Calculated properties

## reaction Al(MeCp)Cl2* → AlCl2* + (MeCp)* on Al-terminated D023-ZrAl3(110)
r2SCAN+rVV10//rev-vdW-DF2 results
remark: this method puts whole depositions too far uphill
reaction energy (each species adsorbed separately): 0.20 eV

## (101)-oriented alpha-cristobalite SiO2 with 4.9 Q3 Si-OH surface sites per nm², band of the bend of OH bonded to Hf (the higher in wavenumber of 2 such; one mode per cell) at the reacting site after the step O-Hf(NEtMe)(OH)2* + H2O → O-Hf(OH)3* + HNEtMe (earlier: Hf(NEtMe)4 binds at O-H and loses NEtMe as HNEtMe, then H2O replaces the grafted group's NEtMe with OH, releasing HNEtMe (twice)), slab model with a cell area of 1.6 nm²
PBEsol results
remark: not checked against measurements; the product may have lower forms; less sure, as it couples to atoms that were held; rough, from few k-points
infrared intensity (per cell, summed over both in-plane directions): 140 km/mol

## HfO2 in Pca21, Al on Hf's site next to interstitial H, charge -1, spin 1/2, about C1 symmetry, nucleus: O with 1 H at 0.98 Å, 1 Al at 1.95 Å and 2 Hf at 2.37 to 2.40 Å, 2.37 Å from the atom with the most spin
HSE06 results
remark: this charge is never the stable one; the electron may be partly the host's own
net p spin on the atom (in its PAW sphere): 0.003 electrons

## single B atom adsorbed on the distorted bare (100) surface of cubic TaN
RPBE results
remark: not checked against measurements; the adatom is metastable, as it's lower once it enters or rearranges the surface; a soft, vacancy-free slab, unlike the real crystal
adsorption energy from the free atom (negative if bound): -5.373 eV

## isolated Pd adatom on Ir(111) at an A step (square microfacet)
transition-state theory on PBEsol with r2SCAN+rVV10's prefactor results
remark: the same calculation in r2SCAN+rVV10 missed its lab check on barriers
rate per path of descending the step by a hop (25 °C): 12000 s⁻¹
rate per path of descending the step by a hop (100 °C): 520000 s⁻¹
rate per path of descending the step by a hop (250 °C): 4e+07 s⁻¹
rate per path of descending the step by a hop (400 °C): 4.4e+08 s⁻¹

## hexagonal boron nitride, Si–H complex (Si_B–H_i), at the measured lattice, charge +1, spin 1/2, about Cs symmetry, nucleus: Si with 3 N at 1.69 to 1.80 Å, part of the defect and with the most spin
PBEsol on HSE06 geometries results
remark: this charge is never the stable one; the isotropic part lacks core polarization
isotropic ²⁹Si hyperfine coupling a: -925 MHz
axial ²⁹Si hyperfine coupling b (A∥ = a + 2b): -58.3 MHz

## InGaZnO4 (amorphous, surface OH: 6.9 nm⁻²), band of the O-H stretch of hydrogen-bonded OH bonded to Ga and In (one mode per cell) at the reacting site before the step O-H* + WF6 → O-WF5* + HF, slab model with a cell area of 1.2 nm²
PBEsol results
remark: such values missed their lab check in r2SCAN+rVV10; one small patch, and a learned potential made the glass
harmonic wavenumber: 3112 cm-1

## Si(110), with one H on each top Si atom, etch step (*Si)(*SiH)2Si• + SF4(g) → (*Si)(*SiH)2SiF + SF3(g) (the dangling bond taking F from SF4), 1.25 nm² cell
HSE06-D3(BJ)//r2SCAN+rVV10 with a ωB97M-V cluster correction results
remark: not checked against measurements; a structure isn't fully relaxed; its electronic state is in doubt
desorption energy of the gaseous product: 0.20 eV

## gaseous Mn(SiH3)(CO)4⁺, doublet, rearranged, cation of: tetracarbonyl(silyl)manganese
r2SCAN-D4//ωB97X-D3(BJ) results
electronic energy of the quartet relative to the doublet: 0.94 eV

## 3C-silicon carbide in F-43m, W at the Si position (WSi), charge state +1, 1 unpaired electron, free-carrier scattering neglected, defect concentration 1 × 10²⁰ cm⁻³
HSE06 (partly with r2SCAN force constants) + T-matrix and Boltzmann transport results
remark: the same calculation in r2SCAN missed its lab check on dopants that give free carriers; leaves out scattering by the defect's spin or reorientation; from a small supercell, whose images affect the defect strongly; the force constants are rough
lattice thermal conductivity at 300 K (with only the defect's mass change): 181 W/(m K)

## β-silicon nitride, C–Hf complex (CSi–HfSi), spin magnetic moments of 0 and 1 μB in charge states 0 and -1, respectively
DD-r2SCAN results
remark: such values missed their lab check
vertical emission energy if radiative (electron capture at charge 0): 2.18 eV
vertical photoionization energy (electron release from charge -1): 4.11 eV
vertical emission energy if radiative (hole capture at charge -1): 2.84 eV
vertical photoionization energy (hole release from charge 0): 4.77 eV

## Cu2O (copper(I) oxide) in Pn-3m, K in an interstitial position (K_i), in the lowest-lying minimum on its diffusion path
HSE06 results
remark: a rival form or path lies close; not checked against measurements
lowest principal value of the elastic dipole (positive if it expands the crystal) (charge +1, Fermi level at the valence band top): 16.2 eV
middle principal value of the elastic dipole (positive if it expands the crystal) (charge +1, Fermi level at the valence band top): 16.3 eV
highest principal value of the elastic dipole (positive if it expands the crystal) (charge +1, Fermi level at the valence band top): 20.1 eV

## V_Si near the interface in SiO2/4H-SiC model 3, with SiO2 on both polar faces, z = 5.8 Å on the 4H-SiC side of interface 1 (Si-face (0001) 4H-SiC against SiO2), bonded to 4 C atoms
HISS results
remark: one site in one model; a metastable level in HSE06; the defect moves or rebonds away from this site; includes a wider rearrangement of the stack; the same calculation in HSE06 missed its lab check
transition level above valence band of 4H-SiC (+1/-1): 2.34 eV

## TeO2 (amorphous), reaction Te-O + NH3 → Te-NH2 + H-O of one molecule with one Te-O bond, site selected as typical, Te–O distance 2.03 Å, first shell of 4 O for the attacked Te and 2 Te for the leaving O, Te–O–Te = 123°
rev-vdW-DF2 on r2SCAN+rVV10 geometries results
remark: barely checked against measurements; a learned potential made the glass; other bonds change too; probably about 0.2 eV too low, to judge by coupled cluster on molecules; includes the molecule's move from another atom, where it may react more easily; the attacked bond doesn't fully break
activation barrier (from the molecule's lowest state beside the bond): 2.21 eV

## gas-phase dissociative electron attachment e⁻ + AlMe(acac) → AlMe + acac⁻, acac: acetylacetonato
CCSD(T)//ωB97X-D3(BJ) results
remark: not checked against measurements
thermochemical threshold energy at 0 K: 1.26 eV

## cubic yttria, Al at the Y position (AlY), charge -1, spin 1/2, on the Y site with 6 O at a mean 2.28 Å, about C1 symmetry, nucleus: Y with 6 O at 2.22 to 2.47 Å, 3.77 Å from the atom with the most spin
r2SCAN on HSE06 geometries results
net spin on the atom (in its Voronoi cell): 0.181 electrons

## Al7BN8 in Cm, Sr on B's site, an ordered alloy
DD-RSH-CAM results
remark: a charge may not be stable; this method missed its lab check on levels
emission width at 300 K (electron capture at charge 0): 0.66 eV

## amorphous In-Ga-Zn oxide (In:Ga:Zn = 1:3:6), O atom (bonded to 1 Ga and 3 Zn at 1.85 to 2.45 Å), defect-free, quenched sample 8
r2SCAN with semicore states results
remark: such values missed their lab check; a learned potential made the glass
quadrupole coupling C_Q of ¹⁷O: 2.58 MHz

## cassiterite (tin dioxide), As at the O position (AsO), charge state +3, off-site As (interstitial–vacancy-like), free-carrier scattering neglected, defect concentration 1×10²⁰ cm⁻³
r2SCAN + T-matrix and Boltzmann transport results
remark: this method missed its lab check on dopants that give free carriers; the defect's scattering is probably a little low
mean phonon-defect scattering rate (1.5 THz): 22 ns⁻¹
mean phonon-defect scattering rate (2 THz): 160 ns⁻¹
mean phonon-defect scattering rate (3 THz): 200 ns⁻¹
mean phonon-defect scattering rate (4 THz): 160 ns⁻¹
mean phonon-defect scattering rate (6 THz): 180 ns⁻¹
mean phonon-defect scattering rate (8 THz): 180 ns⁻¹

## ScAl in Pm-3m, Mo at the Sc position (MoSc), Δμi ≤ 0 and vacancy E_f ≥ 0 as the only bounds on the rich limits, no limits from other compounds
RPBE on r2SCAN geometries results
remark: not checked against measurements
solution energy (Sc-rich, Mo from bulk Mo): 1.61 eV
solution energy (Al-rich, Mo from bulk Mo): 0.75 eV

## MgO(100) after 5.7 per nm² O-to-2 F replacements on the bare surface, recoil ejection of Mg from the surface, Mg launched straight out along the surface normal, 3×Mg-O + 2×Mg-F bonds, 2.27 Å under the highest atom, A = 1.41 nm², T = 0 K
r2SCAN+rVV10 on r2SCAN geometries results
remark: not checked against measurements
frozen-atom removal energy (to take neutral Mg far away with every atom frozen): 11.75 eV

## α-aluminum oxide, C–Cu complex (C_O–Cu_i), minimum-energy configuration at every charge state
r2SCAN results
remark: not checked against measurements
relaxation volume (charge -1, Fermi level at the valence band top): 18.4 Å³
relaxation volume (charge -1, Fermi level at the conduction band bottom): 10.5 Å³
slope of the formation energy with tensile biaxial strain in the (001) plane (charge -1, Fermi level at the valence band top): -463 meV/%
slope of the formation energy with tensile strain under uniaxial stress along [100] (charge -1, Fermi level at the valence band top, minimum over orientations): -184 meV/%
slope of the formation energy with tensile strain under uniaxial stress along [100] (charge -1, Fermi level at the valence band top, maximum over orientations): -152 meV/%

## a-Ga2O3, O atom (bonded to 3 Ga; 2.44 Å from the defect) at interstitial H (charge -1; as a hydroxyl; nearest metals Ga at 2.4 Å, Ga at 2.5 Å, Ga at 2.6 Å, Ga at 2.6 Å and Ga at 2.9 Å)
r2SCAN results
remark: such values missed their lab check; a learned potential made the glass; metals trap two of the electrons; includes a lasting rearrangement of the glass
quadrupole coupling C_Q of ¹⁷O: 5.88 MHz
field-gradient asymmetry η: 0.33

## initially clean m-ZrO2(001) with 2.8 HF/nm² adsorbed (rearranged structure), in-plane supercell area: 1.07 nm2
r2SCAN+rVV10 results
remark: a rebuilt layer, which a real surface needn't reach
mean Bader charge (added F bonded to 2 Zr): -0.78 e
mean F-Zr bond length (added F bonded to 2 Zr): 2.167 Å